crystal & case & theory & remark & energy relative to rutile [meV per formula unit] \\
\hline
α-PbO$_2$-structured TiO$_2$ with 1 Ga_Ti and 1 P_Ti substitutions in 16 formula units & relaxed to zero stress, lowest-energy configuration sampled & GGA-PBEsol & the same calculation in r2SCAN+rVV10 missed its lab check; the rutile cell can't hold a distortion that may lower it; these methods wrongly put other TiO2 phases below rutile; the α-PbO2-type cell's phonons weren't tested & -15.3 \\